First-principles data

## vacant O site near the boundary between non-crystalline HfO$_{2}$ and non-crystalline InGaZn$_{4}$O$_{7}$, 1.8 Å into the amorphous InGaZn4O7 from interface 1, total charge +1, reaction: H in the O vacancy → the vacancy + H on a nearby anion
r²SCAN results
remark: one path at one site in one model; the products have a lower arrangement; not checked against measurements
backward barrier: 0.81 eV
ΔE = E$_{final}$ − E$_{initial}$: 0.42 eV

## fluorinated monoclinic ZrO2(-111), with 18.0 F per nm², etch step *ZrF5 + *O + HF(g) + HF(g) → *ZrF5-F + *O-H + HF(g) (HF splitting its H-F bond over ZrF5 and O, with a second HF as the proton's relay), 1.33 nm² surface cell
RPBE//r2SCAN+rVV10 results
remark: not checked against measurements; a higher saddle may lie on the way; other bonds change too; the barrier may be largely the molecule's release from another site; the product isn't quite the equation's; the saddle covers only a later part of the step; the saddle covers only part of the step; the surface is metastable, as it has a lower form
E(TS) − E(adsorbed products): 0.41 eV

## hydroxylated (101) surface of α-cristobalite SiO$_{2}$, 4.9 OH nm⁻², all single silanols, reaction O-Sn(NMe2)3* → O-Sn(NMe2)(NMeCH2)* + HNMe2 (hydrogen transfer between ligands; following O-H* + Sn(NMe2)4 → O-Sn(NMe2)3* + HNMe2; the grafted Sn is bonded to one O of the surface), 1.63 nm² surface cell
r2SCAN+rVV10 results
remark: not checked against measurements; a lower path may exist; other bonds change too
reverse activation barrier measured from the adsorbed final state: 2.30 eV

## defect-free O site near the all-amorphous interface of Al$_{2}$O$_{3}$ on In$_{3}$GaZn$_{2}$O$_{8}$, 2.3 Å into the amorphous In3GaZn2O8 from interface 1, total charge +1, reaction: O-H → H on another O, sought towards the channel's middle
HISS results
remark: one path at one site in one model; an end point may not be fully relaxed; not checked against measurements
backward barrier: 0.94 eV

## otherwise H-covered Si(001)-2×1, reaction SiH2Cl* + H* → SiH2* + HCl(g) (elimination from an adsorbed fragment; the group's Cl leaves with the other site's H) at the two atoms of one dimer (Ge-SiH2Cl and Ge-H), 2.36 nm² cell
rev-vdW-DF2//r2SCAN+rVV10 results
remark: not checked against measurements; a lower path may exist; the path's product lies well above the lowest
reverse activation barrier measured from the adsorbed final state: 0.25 eV

## Si4O5N2 on Si(001), Si dangling bond (backed by three Si, a model of the Pb1 centre) near the interface, 1.0 Å into the Si from interface 2, total charge +1, reaction: Si-H → bare Si + H in a nearby bond
HSE06 results
remark: one path at one site in one model; the products have a lower arrangement; this method missed its lab check
backward barrier: 0.23 eV

## clean AlN(0001)-2×2 with Al adatoms, reaction GeH4(g) → GeH3* + H* (dissociative adsorption; GeH3 goes to the Al rest atom and H to the Al adatom) at an adatom and the nearest rest atom (bare Al and bare Al), 1.00 nm² cell
HSE06-D3(BJ)//r2SCAN+rVV10 results
remark: r2SCAN+rVV10 missed its lab check on barriers; one fragment hasn't reached its own site; other bonds change too; the product isn't quite the equation's
reverse activation barrier E$_{a}$(rev): 1.40 eV

## (2×1)-reconstructed Si(100) carrying one H on every dimer atom, etch step (*Ge)2(*GeH)SiF + HF(g) + H2O(g) → (*Ge)2SiF2 + *GeH2 + H2O(g) (HF breaking the Si-Ge dimer bond, with H2O as the proton's relay; Ge in place of three of the site's Si neighbours), 1.18 nm² surface cell
r2SCAN+rVV10 results
remark: this method missed its lab check on barriers; a higher saddle may lie on the way; a lower path may exist; the saddle covers only a later part of the step; the saddle covers only part of the step
reverse reaction barrier with the products still adsorbed: 1.68 eV

## bare monoclinic HfO2(001), etch step *OH + *OH → *O + H2O(g) (H2O forming from OH and a neighbouring OH; once the site has reacted with 2 HBr), 1.06 nm² cell
rev-vdW-DF2//r2SCAN+rVV10 results
remark: not checked against measurements; the initial surface may have a lower form; the product is barely a minimum; the surface is metastable, as it has a lower form
reverse reaction barrier with the products still adsorbed: 0.01 eV

## 2×1-reconstructed Si(001), otherwise H-terminated, reaction Ge2H6(g) → GeH3* + GeH3* (dissociative adsorption; GeH3 goes to the Si atom and GeH3 to the C atom) at the two atoms of one dimer (bare Si and bare C), 2.36 nm² surface cell
RPBE//r2SCAN+rVV10 results
remark: r2SCAN+rVV10 missed its lab check on barriers; other bonds change too; the product isn't quite the equation's
reverse activation barrier E$_{a}$(rev): 0.98 eV

## Si-O• centre near the interface of SiO$_{2}$ on Si(001), model 2, 3.4 Å into the amorphous SiO2 from interface 2, total charge 0, reaction: O-H → bare O + H in a nearby bond
HSE06 results
remark: one path at one site in one model; an end point may not be fully relaxed; the path dips below its end; not checked against measurements
backward barrier: 0.46 eV
ΔE = E$_{final}$ − E$_{initial}$: 3.26 eV

## β-Si3N4(0001) with 6.0 NH2 and 6.0 NH per nm², etch step (*N)2(*NH)Zr(NH2) + HCl(g) → (*N)2(*NH)ZrCl + NH3(g) (HCl replacing NH2; Zr in place of the reacting Si atom; the site also has a dative bond to *NH), 1.50 nm² cell
HSE06-D3(BJ)//r2SCAN+rVV10 with a ωB97M-V cluster correction results
remark: r2SCAN+rVV10 missed its lab check on barriers; a barrierless path may exist; a higher saddle may lie on the way; the saddle covers only a later part of the step; the saddle covers only part of the step; the saddle may be that of another motion
E(TS) − E(adsorbed products): 0.28 eV

## an O vacancy near the interface of amorphous Al2O3 on amorphous InGaZn4O7, 5.2 Å into the amorphous Al2O3 from interface 1, total charge +2, reaction: H in the O vacancy + H on a nearby anion → the vacancy + H2
HSE06 results
remark: one path at one site in one model; an end point may not be fully relaxed; may include a change elsewhere in the stack; more than one step, with one saddle converged; the path dips below its end; the products have a lower arrangement; not checked against measurements
backward barrier: 0.22 eV

## hydroxylated hexagonal La2O3(0001), with 10.0 OH per nm², etch step *La + *OH + HBr(g) → *La-Br + H2O(g) (HBr turning OH into H2O), 1.20 nm² surface cell
r2SCAN+rVV10 results
remark: not checked against measurements; a higher saddle may lie on the way; a lower path may exist; the saddle covers only a later part of the step; the saddle covers only part of the step; the saddle may be that of another motion; the surface has many forms, and lower ones may exist; the surface is metastable, as it has a lower form
reverse reaction barrier with the products still adsorbed: 0.16 eV

## silicon dangling bond with two Si neighbors and one O neighbor, near the interface between Si(001) and Al$_{2}$O$_{3}$, 0.6 Å into the Si from interface 1, the upper (001) face of Si against Al2O3, total charge +1, reaction: Si-H + H on an anion → bare Si + H2
HSE06 results
remark: one path at one site in one model; the end is hardly a minimum; this method missed its lab check
backward barrier: 0.02 eV
ΔE = E$_{final}$ − E$_{initial}$: 1.20 eV

## fluorinated (10-10) facet of wurtzite-phase ZnO carrying 11.9 F per square nanometre, ligand transfer F* + Si(CH3)3(NMe2) → NMe2* + SiF(CH3)3, which hands NMe2 to a top Zn atom (originally bonded to 4 F and 1 O), 1.34 nm² surface cell
r2SCAN+rVV10 results
remark: this method missed its lab check on barriers; a higher saddle may lie on the way; a spin crossing wasn't calculated; its electronic state is in doubt; the barrier may be largely the molecule's release from another site; the path was followed in a higher electronic state; the surface is metastable, as it has a lower form
reverse reaction barrier with the products still adsorbed: 0.52 eV